First-principles data

crystal	space group	method	remark	computed band gap [eV]
CsCuF6	R-3m	HSE	-	2.76
Cs2Nd2PaSe6	C2/m	HSE	4f levels left out	2.02
C8H12BGaIN4S2	C2/m	HSE	-	3.39
C4H6CuN6Na2O4	P2/c	HSE	-	3.06
Ba3Pb2MgO6	P-3m1	HSE	-	2.89
MgMn2O4	Cm	HSE	-	2.04
LaGd3O4Br4	Amm2	r2SCAN+rVV10	-	4.24
Hf3Pd2Si3	Cmcm	HSE	-	0.00
Sc3NiZn2	P4/mmm	r²SCAN	-	0.00
CsMnTe2	C2/m	r2SCAN+rVV10	-	0.27
K2Fe(SO4)2·6H2O	P21/c	r2SCAN+U	-	3.71
Mn2(SO3)(OH)2	Pnma	HSE	-	5.06
Tl2TeSe2	C2/c	r2SCAN+rVV10	-	0.77
PrTbNBr3	C2/m	HSE	4f levels left out	2.73
Ba8EuB6N12	Pm-3m	r²SCAN	-	0.56
Rh2Cm2O7	Fd-3m	r²SCAN	-	0.00
Cu(BF4)2	C2/m	r2SCAN+rVV10	-	1.43
RbGeCl5	Imm2	HSE	-	4.12
C6H12O6	P21	HSE	-	7.33
MgIn2GeN4	I-42m	HSE	-	1.95
CuFeV2O7	C2	HSE	-	1.37
K3LiZn2H8	P-3m1	r²SCAN	-	4.51
C2H6O6Zn	P21/c	r2SCAN+rVV10	-	4.95
AgZnAsO4	I-4	r²SCAN	-	1.50
Sr2IrN2	I4/mmm	HSE	-	0.00
Fe3Ni2Pt4	C2/m	r²SCAN	-	0.00
Cs5PuO6	C2/m	HSE	-	3.40
Na2NiSnF8	Cmmm	HSE	-	4.97
ScCuGe	Pnma	HSE	-	0.00
VMoSe4	P-6m2	HSE	-	0.30
CsCmO2	P63/mmc	HSE	-	3.42
Cs4CaPb3F12	Im-3m	HSE	-	4.57